N12-SX run on Mg2SnSiP4 [I-4], (100) surface, 11.6 Å film finished: EA = 3.5 eV
LDA run on ordered W0.5Mo0.5S1.5Se0.5 [Pmn21, no. 31], isolated sheet, 2-layer slab (remark: doubtful) finished: EA = 4.7 eV
PBEsol run on CdZn4Se4Te [I-4m2], (100) surface, 6.2 Å film finished: EA = 3.9 eV
r²SCAN run on ordered PtS0.5Se1.5, isolated sheet (remark: doubtful) finished: EA = 4.6 eV
r²SCAN run on (10-10)-oriented AcOH surface [R-3m, no. 166], thickness t = 4.8 Å finished: EA = 1.8 eV
HSE06 run on (010)-oriented ordered Mg0.5Zn0.5Te surface [Pna21, no. 33], thickness t = 4.4 Å finished: EA = 2.7 eV
r2SCAN+D3(BJ) run on RbAgO2 [C2/c], (100) surface, 6.5 Å film finished: EA = 1.6 eV
PBEsol run on (110)-oriented BaMnAs2O8 surface [C2/m, no. 12], thickness t = 8.9 Å (remark: not the ground state) finished: EA = 4.8 eV
r²SCAN run on (100)-oriented wurtzite-derived Mg2SbN3 surface [Cmc21, no. 36], thickness t = 5.1 Å finished: EA = 3.1 eV
PBEsol run on CdS [P42/mnm], (101) surface, 10.7 Å film finished: EA = 4.4 eV; vs measured: CdS (P63mc): electron affinity = 4.5 eV (n-type)
r2SCAN+D3(BJ) run on indium(II) sulfide (InS) [R-3m, no. 166], isolated sheet, 4-layer slab finished: EA = 4.7 eV
r²SCAN run on manganese zirconium tungsten oxide (Mn2ZrWO8) [Cmmm, no. 65], (010) surface plane, thickness t = 7.0 Å (remark: not the ground state) finished: EA = 5.6 eV
r²SCAN run on (10-10)-oriented wurtzite cadmium(II) telluride surface [P63mc, no. 186], thickness t = 7.9 Å finished: EA = 3.8 eV; vs measured: CdTe (cubic, F-43m): electron affinity = 4.28 eV
HISS+SOC run on Sr2CdPAs [Cmc21], (100) surface, 8.7 Å film finished: EA = 2.9 eV
LDA run on elemental silicon (Si) [C2/m, no. 12], (001) surface plane, 12.5-Å-thick slab passivated with hydrogen finished: EA = 3.9 eV
HSE06 run on (100)-oriented Cd2HgSSe2 surface [I-4m2, no. 119], thickness t = 4.3 Å finished: EA = 3.6 eV